Formula & Symmetry & Functional & Result \\
\hline
Cu$_2$LiAsSe$_4$ & I$\bar{4}$2m & DFT (r2SCAN) & energy separation between the two highest valence bands 0.00 eV \\
MnZn$_3$Te$_4$ & P$\bar{4}$3m & r2SCAN+rVV10 & CBM effective mass 0.99 m₀ \\
Ga$_6$Sc & P4/nbm & DFT (r2SCAN) & ħω_p (intraband, unscreened) 4.67 eV; minimum unscreened plasma energy over polarizations 3.39 eV; lowest-energy plasmon 14.17 eV; −ε′/ε″ (633 nm) 0.10; solar absorptance α$_s$ (opaque) 33 %; daylight transmission at 10 nm thickness 11 % \\
MnCoPtZn & F-43m & DFT (r2SCAN) & real part of the dielectric function at 633 nm 3.3; imaginary permittivity ε″ at 633 nm 23 \\
IrLa$_4$PSe$_2$ & P2/m & r2SCAN+rVV10 & N(E$_F$) with SOC 0.69 per eV per atom \\
magnesium metavanadate & Amm2 & r2SCAN + SOC & r2SCAN+SOC band gap 2.36 eV \\
Ni$_7$Y$_3$B$_2$ & P6$_3$/mmc & DFT (r2SCAN) & C$_{11}$ 247 GPa; C$_{12}$ 95.1 GPa; C$_{13}$ 93.3 GPa; C$_{33}$ 264 GPa; C$_{44}$ 65.8 GPa \\
YSeO$_3$F & P$\bar{1}$ & r2SCAN shifted to the HSE06 gap & refractive index in the long-wavelength limit 1.71; electronic dielectric constant 2.92; index of refraction n for 589 nm light 1.73; long-wavelength birefringence 0.174; birefringence Δn at 589 nm 0.186; reciprocal dispersive power 44 \\
FeDyB$_4$ & Pbam & DFT (r2SCAN) & highest spin magnetic moment μ$_{spin}$ in any atom-centred sphere with 4f moments left out 1.59 μ_B; splitting between spin-up and spin-down bands averaged over the top 1 eV of filled states 0.039 eV; average spin splitting in the lowest 1 eV of unoccupied states 0.040 eV; energy difference E$_{non}$-AM − E$_{AM}$ between the most stable non-altermagnetic and altermagnetic orders 0.2 meV per magnetic atom \\
ordered Hf$_{0.75}$Zr$_{0.25}$Zn$_2$ & P3m1 & DFT (r2SCAN) & zirconium site moment 0.73 μ_B \\
AgGeSbO$_5$ & C2/c & DFT (r2SCAN) & C$_{11}$ 139 GPa; C$_{12}$ 87.9 GPa; C$_{13}$ 75.7 GPa; C$_{22}$ 248 GPa; C$_{23}$ 94.3 GPa; C$_{33}$ 218 GPa \\
NbCrSi4 & C2/m & DFT (r2SCAN) & cell volume per atom 13.2 Å³/atom \\